Crystal	Space group	System	Method	Remark	Result
Ba2CuO2Se	P4/mmm	-	DFT (PBE)	doubtful	average DOS within approximately ±0.4 eV of the Fermi level 0.256 states/eV per atom
Cs2KRbS6	Cm	-	DFT (PBEsol)	-	bulk modulus B 16 GPa
corundum-type In2O3	R-3c	(0001) surface, 9.7 Å film	DFT (PBE)	doubtful: it includes the strain energy of another functional's geometry	surface energy γ 1.07 J/m^2
ZrTiSi2(100)	Pmn2_1	slab thickness = 7.5 Å	RPBE	-	calculated bandgap 0.00 eV
rock-salt RbCl	Fm-3m	(001) surface, 16.3 Å film	r²SCAN+D3(BJ)	doubtful: it includes the strain energy of another functional's geometry	surface energy γ 0.19 J/m^2
Hf3CN2	P-3m1	boron atom occupying a nitrogen lattice site (B_N), x_B = 25%	DFT (PBEsol)	-	lattice parameter along the a axis 3.232 Å; length of lattice vector c 7.960 Å; average bond length at the dopant site (6 nearest neighbors) 2.343 Å; change in cell volume per atom 3.129 %
HfTiS4	P3m1	indium atom occupying a titanium lattice site (In_Ti), substitution level 1/4	SevenNet-l3i5+D3(BJ) (machine-learned potential)	-	ΔE_sub 2.98 eV
rock-salt SrO(001)	-	slab thickness = 13.0 Å	rigid-ion Morse (force field)	-	surface energy γ 0.59 J/m^2
Mo3SSe4Te	Cm	-	PBE+D3(BJ)	doubtful	electron effective mass 0.58 m₀
SnSi4GeN8	Pm	-	HSE06@PBE	-	calculated bandgap 4.25 eV
BaCaGa4P4	P-3m1	-	r2SCAN meta-GGA	-	calculated bandgap 0.00 eV
NbWSe4	P-6m2	neutral Se vacancy (next to 3 W), 24-atom cell, from the pure elements	rVV10	-	formation enthalpy 3.27 eV
TaWMoN3	R3	neutral interstitial carbon (C_i), 24-atom cell, μi = μi(pure element)	DFT-LDA	doubtful: it includes the strain energy of another functional's geometry	formation enthalpy 3.49 eV
RuNiAl2	P4/mmm	neutral Al-on-Ru antisite, 32-atom cell, from the pure elements	r2SCAN meta-GGA	-	formation enthalpy 1.43 eV
W	-	(001) film, approximately 14 Å thick, with Ti on the outermost W sites	DFT-LDA	-	mean distance to the closest neighbouring atom 2.685 Å; height difference Δz between the highest and lowest atoms 12.29 Å; distance from a substituted site to the nearest host atom in the film 2.658 Å
TaSn3Se8	C2/m	-	r²SCAN+rVV10	doubtful	average DOS within approximately ±0.4 eV of the Fermi level 0.241 states/eV per atom
CdZn3S2Se2	Cmm2	neutral S vacancy, 32-atom cell, from the pure elements	MACE-MPA-0 (machine-learned potential)	-	formation enthalpy 3.12 eV
MgZnBr4	-	sheet	DFT (PBEsol)	-	valence band maximum below the vacuum level 7.12 eV
BaSn(100)	Cmcm	slab thickness = 8.1 Å	MS2	-	vacuum work function 3.20 eV
HfPdSi(001)	Pnma	slab thickness = 11.4 Å	DFT (PBE)	-	surface energy γ 2.33 J/m^2
SbAsI6	R3	sheet, 2-layer-thick film	PET-OMAD-S+D3(BJ) (machine-learned potential)	-	energy of cleavage 0.39 J/m^2
MoSSe	P6_3mc	sheet, 3-layer-thick film	PBE+D3(BJ)	-	mean distance to the closest neighbouring atom 2.445 Å; height difference Δz between the highest and lowest atoms 15.68 Å; average spacing between neighboring layers 6.217 Å
GaBi	P4/nmm	(100) surface, 9.3 Å film	DFT (PBE)	-	surface energy γ 0.39 J/m^2
Ni2B(101)	I4/mcm	slab thickness = 6.5 Å	DFT (PBE)	-	mean distance to the closest neighbouring atom 2.026 Å; z_max − z_min of the slab's atomic positions 5.246 Å; minimum interatomic distance 1.960 Å
VSn2S3Se3	Cm	sheet, 1-layer slab	PBE+D3(BJ)	-	energy of cleavage 0.38 J/m^2
HfTaNbC3	P3m1	neutral hafnium vacancy (V_Hf), calculated in a cell of 24 atoms	r²SCAN+rVV10	-	average DOS within approximately ±0.4 eV of the Fermi level 0.258 states/eV per atom
MgAl2S4	R-3m	sheet, 2 layers	PBE+D3(BJ)	-	valence band maximum below the vacuum level 5.32 eV
SnGeSeTe	Pm	sheet, 2-layer-thick film	HSE06@PBE	-	calculated bandgap 0.50 eV
CrSiTe3	R-3	sheet, 3-layer-thick film	DFT (PBE)	-	valence band maximum below the vacuum level 5.07 eV
Li2VAlO4(100)	Pmmn	slab thickness = 10.1 Å	DFT (PBEsol)	-	mean distance to the closest neighbouring atom 1.853 Å; z_max − z_min of the slab's atomic positions 8.360 Å; minimum interatomic distance 1.762 Å
Li2AgAl	F-43m	-	rSCAN	doubtful: it includes the strain energy of another functional's geometry	ΔEf -0.24 eV/atom
HfVO4	Pc	-	WC	-	average DOS within approximately ±0.4 eV of the Fermi level 0.357 states/eV per atom; spin polarisation of the electronic states near the Fermi level 99.00 %; maximum local spin moment 0.992 μB